First-principles data

CoAu5 (P4/mmm) / DFT (PBEsol) / ΔHf 0.09 eV atom⁻¹
orthorhombic RhMn₅ (Amm2, #38) / WC (remark: doubtful: it includes the strain energy of another functional's geometry) / ΔHf -0.03 eV atom⁻¹
monoclinic SbS₂ (C2/m, #12), input structure in space group C2/m / DFT (LDA) (remark: doubtful: it includes the strain energy of another functional's geometry) / ΔHf -0.33 eV atom⁻¹
tetragonal MgPd₂Y₃ (P4/mmm, #123) / SG4 / ΔHf -0.58 eV atom⁻¹
TaPt3 (Fm-3m) / DFT (PBEsol) / ΔHf -0.42 eV atom⁻¹
rhombohedral YRuF₆ (R3̄m, #166) / DFT (PBEsol) / ΔHf -2.60 eV atom⁻¹
CrIn2Se2S2 (Imma), spins ferromagnetic / DFT (LDA) (remark: doubtful: it includes the strain energy of another functional's geometry) / ΔHf -0.55 eV atom⁻¹
Li2ZnSnS4 (P-42c) / mBEEF (remark: doubtful: it includes the strain energy of another functional's geometry) / ΔHf -1.03 eV atom⁻¹